First-principles data

Cd$_{2}$Hg$_{2}$Zn$_{4}$Se$_{7}$S [Pm, #6]; GGA-PBEsol; density: 6.121 g/cm^3; mean nearest-neighbour (NN) spacing: 2.465 Å; cell parameter a: 7.141 Å; b: 4.123 Å; cell length c: 13.78 Å; lattice angle β of the conventional cell: 99.97 deg
CrMoPt$_{2}$Ni$_{12}$ [Cmmm, #65]; r²SCAN; density: 11.07 g/cm^3; mean nearest-neighbour (NN) spacing: 2.478 Å; cell parameter a: 7.120 Å; b: 10.24 Å; cell length c: 5.114 Å; average distance from Cr to its 12 nearest neighbors: 2.570 Å
MnV2B4 [Imm2]; r²SCAN; density: 5.690 g/cm^3; mean nearest-neighbour (NN) spacing: 1.944 Å; average distance from Mn to its 7 nearest neighbors: 2.204 Å; average distance from V to its 7 nearest neighbors: 2.250 Å
Ta$_{3}$V$_{2}$Re$_{6}$Si [Cmmm, #65]; r²SCAN; density: 16.53 g/cm^3; mean nearest-neighbour (NN) spacing: 2.657 Å; cell parameter a: 4.395 Å; b: 13.19 Å; cell length c: 6.204 Å; average distance from V to its 8 nearest neighbors: 2.667 Å
Co$_{3}$Ag$_{2}$PdSb$_{6}$ [R-3, #148]; r²SCAN; density: 8.744 g/cm^3; mean nearest-neighbour (NN) spacing: 2.599 Å; cell parameter a: 6.990 Å; cell length c: 16.55 Å; average distance from Pd to its 8 nearest neighbors: 2.808 Å; average distance from Ag to its 8 nearest neighbors: 2.845 Å
Zr10MoW [P-1]; r²SCAN; density: 7.545 g/cm^3; mean nearest-neighbour (NN) spacing: 2.880 Å; cell parameter a: 5.816 Å; b: 6.845 Å; cell length c: 7.716 Å; average distance from Mo to its 8 nearest neighbors: 2.855 Å
ordered FrCl$_{0.4}$I$_{0.6}$ [C2/m, #12]; HSE; density: 4.673 g/cm^3; mean nearest-neighbour (NN) spacing: 3.733 Å; cell parameter a: 17.87 Å; b: 5.399 Å; cell length c: 13.29 Å; lattice angle β of the conventional cell: 119.7 deg
LaPdRh$_{3}$Hg [R3m, #160]; r²SCAN; density: 11.54 g/cm^3; mean nearest-neighbour (NN) spacing: 2.814 Å; cell parameter a: 5.338 Å; cell length c: 13.20 Å; average distance from Pd to its 6 nearest neighbors: 2.687 Å; average distance from Rh to its 6 nearest neighbors: 2.675 Å
FeW3B4 [Pc]; r²SCAN; density: 13.51 g/cm^3; mean nearest-neighbour (NN) spacing: 2.064 Å; cell parameter a: 4.386 Å; b: 4.389 Å; cell length c: 8.587 Å; lattice angle β of the conventional cell: 104.6 deg
Mn$_{3}$CuFe$_{2}$Ge$_{6}$ [C2/m, #12]; r²SCAN; density: 7.135 g/cm^3; mean nearest-neighbour (NN) spacing: 2.481 Å; cell parameter a: 10.04 Å; b: 8.198 Å; cell length c: 5.071 Å; lattice angle β of the conventional cell: 120.1 deg
Mn$_{3}$Fe$_{2}$Co$_{3}$ [Pmm2, #25]; GGA-PBEsol (remark: doubtful); density: 9.366 g/cm^3; mean nearest-neighbour (NN) spacing: 2.394 Å; cell parameter a: 2.431 Å; b: 3.884 Å; cell length c: 8.512 Å; average distance from Fe to its 12 nearest neighbors: 2.422 Å
HfTiTaFe [Fmmm, #69]; r²SCAN; density: 11.55 g/cm^3; mean nearest-neighbour (NN) spacing: 2.736 Å; average distance from Ti to its 13 nearest neighbors: 3.012 Å; average distance from Hf to its 13 nearest neighbors: 2.915 Å
NiAg$_{3}$Cu$_{2}$Al$_{8}$ [Pm, #6]; GGA-PBEsol; density: 5.809 g/cm^3; mean nearest-neighbour (NN) spacing: 2.585 Å; cell length c: 14.75 Å; lattice angle β of the conventional cell: 96.78 deg; average distance from Ag to its 12 nearest neighbors: 2.799 Å; average distance from Ni to its 12 nearest neighbors: 2.708 Å
U$_{3}$Ru$_{2}$RhSn$_{3}$ [P-6, #174]; GGA-PBEsol; density: 12.68 g/cm^3; mean nearest-neighbour (NN) spacing: 2.786 Å; cell parameter a: 7.198 Å; cell length c: 4.012 Å; average distance from Ru to its 9 nearest neighbors: 2.832 Å; average distance from Rh to its 9 nearest neighbors: 2.899 Å
Ti$_{6}$CoNi$_{2}$Pd$_{3}$ [Cmmm, #65]; r²SCAN; density: 7.626 g/cm^3; mean nearest-neighbour (NN) spacing: 2.618 Å; cell parameter a: 3.971 Å; b: 11.94 Å; cell length c: 7.192 Å; average distance from Co to its 12 nearest neighbors: 2.663 Å
EuZn$_{2}$Ge$_{2}$ [I4/mmm, #139]; GGA-PBEsol; density: 7.543 g/cm^3; mean nearest-neighbour (NN) spacing: 2.660 Å; average distance from Ge to its 5 nearest neighbors: 2.531 Å
In$_{2}$Al$_{5}$GaP$_{6}$Sb$_{2}$ [Cm, #8]; r²SCAN; density: 3.759 g/cm^3; mean nearest-neighbour (NN) spacing: 2.434 Å; cell parameter a: 27.70 Å; b: 4.057 Å; cell length c: 7.019 Å; lattice angle β of the conventional cell: 104.7 deg
ordered Ta$_{2.75}$Nb$_{0.25}$Cr [Pm-3m, #221]; r²SCAN; density: 14.53 g/cm^3; mean nearest-neighbour (NN) spacing: 2.767 Å; cell parameter a: 6.398 Å; average distance from Nb to its 8 nearest neighbors: 2.763 Å; average distance from Ta to its 8 nearest neighbors: 2.771 Å
HfZr$_{3}$Ir$_{4}$Ni$_{4}$ [Cm, #8]; r²SCAN; density: 12.76 g/cm^3; mean nearest-neighbour (NN) spacing: 2.600 Å; cell parameter a: 8.349 Å; b: 10.04 Å; cell length c: 4.981 Å; lattice angle β of the conventional cell: 114.8 deg
Sr$_{2}$TeSeV$_{4}$O$_{16}$ [C2/m, #12]; r²SCAN; density: 3.851 g/cm^3; mean nearest-neighbour (NN) spacing: 1.806 Å; cell parameter a: 16.82 Å; b: 5.721 Å; cell length c: 8.593 Å; lattice angle β of the conventional cell: 118.6 deg
Ta$_{8}$AgAu$_{3}$ [P1, #1]; r²SCAN; density: 16.70 g/cm^3; mean nearest-neighbour (NN) spacing: 2.777 Å; cell parameter a: 5.517 Å; b: 6.844 Å; cell length c: 7.086 Å; average distance from Au to its 14 nearest neighbors: 3.056 Å
Ti$_{3}$FeCoIr [I4/mmm, #139]; r²SCAN; density: 8.975 g/cm^3; mean nearest-neighbour (NN) spacing: 2.604 Å; cell parameter a: 4.284 Å; cell length c: 18.17 Å; average distance from Ir to its 13 nearest neighbors: 2.792 Å; average distance from Co to its 13 nearest neighbors: 2.791 Å
Na4In3RhSe8 [R-3m]; HSE; density: 5.243 g/cm^3; mean nearest-neighbour (NN) spacing: 2.726 Å; cell parameter a: 7.864 Å; cell length c: 20.78 Å; average distance from Rh to its 6 nearest neighbors: 2.547 Å; average distance from In to its 6 nearest neighbors: 2.752 Å
Ti2Te3Se3 [Pm]; r2SCAN+D3(BJ); density: 6.110 g/cm^3; mean nearest-neighbour (NN) spacing: 2.617 Å; cell parameter a: 5.526 Å; b: 3.626 Å; cell length c: 9.743 Å; lattice angle β of the conventional cell: 95.09 deg
TiPtIn [P-62m, #189]; r²SCAN; density: 11.24 g/cm^3; mean nearest-neighbour (NN) spacing: 2.749 Å; cell parameter a: 7.562 Å; cell length c: 3.201 Å; average distance from Pt to its 11 nearest neighbors: 2.864 Å
LiAgPbMnCl$_{6}$ [R3, #146]; HSE; density: 3.819 g/cm^3; mean nearest-neighbour (NN) spacing: 2.581 Å; cell parameter a: 6.669 Å; cell length c: 19.97 Å; average distance from Ag to its 6 nearest neighbors: 2.883 Å; average distance from Li to its 6 nearest neighbors: 2.613 Å
HfTiTa$_{2}$Si$_{2}$ [Fmm2, #42]; r²SCAN; density: 10.39 g/cm^3; mean nearest-neighbour (NN) spacing: 2.673 Å; average distance from Ti to its 5 nearest neighbors: 2.728 Å; average distance from Hf to its 5 nearest neighbors: 2.727 Å
La2Lu4IrTe2 [Amm2]; GGA-PBEsol; density: 10.10 g/cm^3; mean nearest-neighbour (NN) spacing: 2.975 Å; cell parameter a: 3.859 Å; b: 14.18 Å; cell length c: 8.567 Å; average distance from La to its 2 nearest neighbors: 2.937 Å
Pt$_{2}$CoNi$_{3}$Cu$_{6}$ [Cm, #8]; r²SCAN; density: 11.59 g/cm^3; mean nearest-neighbour (NN) spacing: 2.477 Å; cell parameter a: 5.221 Å; b: 8.470 Å; cell length c: 6.649 Å; lattice angle β of the conventional cell: 101.3 deg
InGa$_{3}$Al$_{2}$AsSb$_{5}$ [P1, #1]; HSE; density: 5.085 g/cm^3; mean nearest-neighbour (NN) spacing: 2.602 Å; cell parameter a: 6.135 Å; b: 7.513 Å; cell length c: 8.687 Å; average distance from Ga to its 4 nearest neighbors: 2.640 Å
In4Sc2Ag5Pd [I4mm]; r²SCAN; density: 8.358 g/cm^3; mean nearest-neighbour (NN) spacing: 2.922 Å; cell parameter a: 5.091 Å; cell length c: 18.32 Å; average distance from Pd to its 8 nearest neighbors: 2.929 Å; average distance from Ag to its 8 nearest neighbors: 2.969 Å
Zr$_{3}$Mn$_{3}$Ir$_{3}$SiGe$_{2}$ [Imm2, #44]; HSE; density: 11.26 g/cm^3; mean nearest-neighbour (NN) spacing: 2.648 Å; cell parameter a: 4.356 Å; b: 13.06 Å; cell length c: 6.162 Å; average distance from Ge to its 8 nearest neighbors: 2.680 Å